Within PBEsol, hexagonal Mn3Sn intermetallic (P6_3/mmc) (+1% equibiaxial strain in (0001)) (remark: doubtful) is found to have an average DOS within approximately ±0.2 eV of the Fermi level of 0.980 states/eV per atom and a spin polarization ratio near the Fermi energy of 12.55 %. Within MACE-MPA-0 (machine-learned potential), tetragonal strontium aluminum lead oxide SrAl2PbO6 (P4/mmm) (remark: without LO-TO splitting) is found to have a highest Γ-point phonon frequency of 576 cm-1. Within PET-OMAD-S (machine-learned potential), trigonal InGa2P2Bi (P3m1) is found to have a C44 of 22.73 GPa. Within PBEsol, orthorhombic strontium lead hafnium oxide SrPbHf2O6 (Pmm2) is found to have a formation energy of -3.07 eV per atom. rhombohedral ordered ZnSe0.2Te0.8 (R3m) was studied in revTPSS, where its average electron effective mass equals 0.12 m_0. Within MACE-MPA-0 (machine-learned potential), trigonal GeZnO2 (P3m1) is found to have an average volume per atom of 14.9 A^3/atom. trigonal ordered Mg0.5Zn0.5O (P3m1) was studied in r2SCAN+rVV10 (remark: doubtful: it includes the strain energy of another functional's geometry), where its formation energy equals -2.33 eV per atom. monoclinic strontium lutetium aluminum germanide SrLuAl4Ge4 (P2/m) (+0.8% equibiaxial strain in (001)) was studied in PET-MAD-S 1.6 (machine-learned potential), where its average volume per atom equals 21.7 A^3/atom. Within PET-OMat-S (machine-learned potential), rhombohedral ordered Cd0.5Zn0.5O (R3m) (+1% strain applied along the [0001] axis) is found to have a lowest ω_opt(Γ) (< 0 if imaginary) of 66.84 cm-1. monoclinic zinc indium aluminum oxide Zn2InAl3O8 (Cm) (-4.5% equibiaxial strain in (100)) was studied in PBE+D3(BJ), where its average electron effective mass equals 0.31 m_0. Within HSE06@PBE, trigonal LaYO3 (lanthanum yttrium oxide) (P-3m1) (+2.4% equibiaxial strain in (0001)) is found to have a calculated Eg (direct) of 5.671 eV. Within PBE, trigonal yttrium scandium indium nitride YScInN3 (P3m1) (-3% equibiaxial strain in (0001)) is found to have a lattice parameter along the a axis of 3.255 Å, a length of lattice vector c of 8.169 Å, a theoretical density of 6.441 g/cm^3, a ⟨dNN⟩ of 2.295 Å, a shortest center-to-vertex distance in the In coordination polyhedron of 2.318 Å and a longest In bond length in the first coordination shell of 2.348 Å. tetragonal AgIn2Bi2 intermetallic (I4mm) was studied in PBE+D3(BJ), where its theoretical density equals 9.693 g/cm^3, its ⟨dNN⟩ equals 3.166 Å, its lattice parameter along the a axis equals 3.347 Å, its length of lattice vector c equals 23.10 Å and its average Ag-site bond length (12 nearest neighbors) equals 3.159 Å. Within PBEsol, orthorhombic TiSi2O6 (C222) (-1.5% equibiaxial strain in (100)) is found to have an average volume per atom of 15.6 A^3/atom. Within PBEsol, Fe2InO4 (R-3m) (spins alternating (10-10) planes) is found to have a theoretical density of 5.928 g/cm^3 and a ⟨dNN⟩ of 1.966 Å. rhombohedral PdNi intermetallic (R-3m) was studied in PBEsol, where its average DOS within approximately ±0.2 eV of the Fermi level equals 1.570 states/eV per atom, its ⟨vF⟩ equals 2.955 10⁵ m/s, its spin polarization ratio near the Fermi energy equals -76.55 % and its largest local magnetic moment (spin contribution) equals 0.850 μB.